[PBEsol] ordered NiGe0.5Si0.5 in Pmc21, No. 26, under +4.5% shear between [010] and [001]: average DOS within approximately ±0.2 eV of the Fermi level = 0.308 states/eV per atom
[LDA] TaVSe5 in I4mm, No. 107, 2 GPa: average DOS within approximately ±0.2 eV of the Fermi level = 0.642 states/eV per atom
[r2SCAN] PtCoO2 delafossite (remark: doubtful): average DOS within approximately ±0.2 eV of the Fermi level = 0.124 states/eV per atom
[PBE+SOC] CoAl2 in I4/mmm: average DOS within approximately ±0.2 eV of the Fermi level = 0.496 states/eV per atom, mean carrier speed at the Fermi energy = 3.184 10⁵ m/s
[r2SCAN] InPbS in R-3m, No. 166, 2 GPa: average DOS within approximately ±0.2 eV of the Fermi level = 0.516 states/eV per atom
[revPBE] InGaBi2 in P-4m2 (remark: doubtful): average DOS within approximately ±0.2 eV of the Fermi level = 0.099 states/eV per atom
[LDA] AlSi3 in P-6m2, No. 187: average DOS within approximately ±0.2 eV of the Fermi level = 0.384 states/eV per atom
[rSCAN] Cr2AlAs in P21, No. 4, -1.5% (100) biaxial strain (remark: doubtful): average DOS within approximately ±0.2 eV of the Fermi level = 0.571 states/eV per atom, degree of spin polarisation around E_F = 8.99 %, largest atomic spin magnetic moment = 2.216 Bohr magnetons